Simulation summary

r²SCAN gives Na2GeMoN4 in I-4, tetragonal a ΔE_f of -0.45 eV atom⁻¹. GGA-PBEsol predicts that BeCd3TeS3 in R3m (remark: doubtful) has a directionally averaged hole effective mass (harmonic mean) of 0.411 m0. SevenNet-0 (machine-learned potential) gives ZrRu3B in Pm-3m, cubic a ΔE_f of -0.49 eV atom⁻¹. MVS predicts that Ag2MgGeS2Se2 in Fmm2, orthorhombic (remark: doubtful) has a directionally averaged hole effective mass (harmonic mean) of 0.886 m0. HSE06 gives Sc2Pt2Ni2ZnIn in P-4m2, tetragonal a ΔE_f of -0.79 eV atom⁻¹. r²SCAN gives LaY2Ga in Pmm2, orthorhombic (remark: doubtful: it relaxed to a cell whose proportions differ from the given one's by over 8%; without LO-TO splitting) a highest optical phonon frequency at Γ of 154 cm⁻¹. r²SCAN predicts that Sn4O2F2IBr in Cmm2 has a directionally averaged hole effective mass (harmonic mean) of 1.220 m0 and an ω_max(Γ) of the simulation cell of 440.8 cm⁻¹. WC gives CrRh3 in Pm-3m, cubic a magnetic moment of 0.31 μB per atom. GGA-PBEsol gives W3Si2 in P4/mbm, tetragonal an electronic DOS in a window of about ±0.2 eV centered on the Fermi energy of 0.497 states/eV per atom. r²SCAN gives SrGa4O7 in C2/c (+1.6% uniaxial strain along [001], other dimensions held) (remark: without LO-TO splitting) a highest optical phonon frequency at Γ of 821 cm⁻¹. PBE0 gives Cs2RbK3At6 in Cm, monoclinic a theoretical band gap E_g of 4.54 eV. GGA-PBEsol predicts that Ta2PdSi2 in Immm, orthorhombic (on the lattice of Zr2PdSi2) has an electronic DOS in a window of about ±0.2 eV centered on the Fermi energy of 0.328 states/eV per atom. r2SCAN+D3(BJ) predicts that YHOSe in P2_1/m, monoclinic has a ΔE_f of -2.22 eV atom⁻¹. LDA predicts that Zn2BiSbO6 in R-3 has a theoretical direct band gap of 2.403 eV. r2SCAN+rVV10 gives vanadium aluminium carbide in R3m, rhombohedral an average volume per atom of 11.8 Å³/atom. GGA-PBEsol predicts that Nb6ReAl in Pm-3 has a lowest optical-branch frequency at the BZ center (negative for an imaginary mode) of 120.9 cm⁻¹, an electron-phonon coupling constant λ of 0.485 and a mean free path l_e of conduction electrons at room temperature of 4.442 nm.